Computed values

According to PBEsol, Pb substituting for Ge in TiRh4Zn2Ge [P4/mmm] (1 in 4) has a substitution energy of 1.94 eV.
According to PBEsol, a Ta$_{Hf}$ center in full-Heusler HfNi$_2$Sn (1 out of 8) (remark: doubtful) has a substitution energy of 1.11 eV.
At the PBEsol level, N substituting for O (4-fold site) in Ni3O8 [R-3] (1 in 24) (remark: not the ground state) shows a substitution energy of 0.56 eV.
According to r2SCAN, a Ca$_{Sr}$ center in monoclinic SrPtPd$_2$As [C2/m] (1 out of 6) has a substitution energy of 0.04 eV.
At the rVV10 level, a Si$_{P}$ center in rhombohedral SrGe$_2$P$_2$ [R$\bar{3}$m] (1 out of 14) shows a substitution energy of 1.11 eV.
At the PBEsol level, a Ge$_{Si}$ center in monoclinic Bi$_2$Si$_2$O$_7$ [C2/m] (1 out of 6) shows a substitution energy of 3.49 eV.
At the r2SCAN level, an I$_{Te}$ center in trigonal ordered Mg$_{0.25}$Zn$_{0.75}$Se$_{0.75}$Te$_{0.25}$ [P3m1] (1 out of 4) shows a substitution energy of 1.36 eV.
At the optB88-vdW level, a Sb$_{Sn}$ center in tetragonal La$_4$SnSe$_3$ [I4/mmm] (1 out of 4) (remark: doubtful: it includes the strain energy of another functional's geometry) shows a substitution energy of -0.82 eV.
According to SOGGA11, an Au$_{Zn}$ center in trigonal Zr$_3$RuZn$_2$ [P$\bar{3}$m1] (1 out of 12) (remark: doubtful: it includes the strain energy of another functional's geometry) has a substitution energy of -0.66 eV.
According to PET-OMAD-S (machine-learned potential), a Ga$_{Al}$ center in cubic Ti$_3$Al [Pm$\bar{3}$n] (1 out of 8) has a substitution energy of -0.45 eV.
According to PBEsol, vanadium on the niobium site (site 3 of 3) in monoclinic HfNb$_3$CN$_2$ [C2] (1 out of 15) has a substitution energy of 0.43 eV.
At the PBEsol level, a Mg$_{Sc}$ center in rock-salt ScS (1 out of 16) shows a substitution energy of 1.25 eV.